First-principles data

In₃VO₆ (No. 146) by DFT (PBEsol) => atomic volume 12.0 Å^3/atom
HfAuAl (P-62m) by DFT (PBEsol) => atomic volume 17.9 Å^3/atom
Al₂Cu₃ (No. 166) by AM05 => atomic volume 13.0 Å^3/atom
Mg2CdZn2Se5 (I-4m2) by PET-OMat-S (machine-learned potential) => atomic volume 26.1 Å^3/atom